Calculated properties

Formula  Symmetry  Case  Theory  Remark  Result
TiVGe2(100) surface  Imm2, No. 44  9.5 Å slab  PBEsol  -  γ_surf 1.82 J m-2
RbMo3Te3  P63/m, No. 176  Cs(Rb), 1 of 4 replaced  HSE06  -  calculated gap between the highest occupied and lowest unoccupied levels 0.000 eV
MgHgZnTe3  P3m1, No. 156  -  HSE06@PBE  -  calculated band-gap energy 1.25 eV
WCrSi4  Cmmm  -  PBE  without LO-TO splitting  highest optical phonon frequency at Γ 452 1/cm
Mo2S2SeTe  Cm, No. 8  -  HSE06@PBE  -  calculated band-gap energy 0.94 eV
Rb3BrI2(110) surface  P4/mmm, No. 123  9.1 Å slab  PBEsol  -  γ_surf 0.14 J m-2
AlBN2  Cm, No. 8  -  MACE-MPA-0 (machine-learned potential)  -  average volume per atom 9.3 Å^3/atom
Hf2ZrSe6  C2/m, No. 12  -  PBE+D3(BJ)  -  calculated band-gap energy 0.17 eV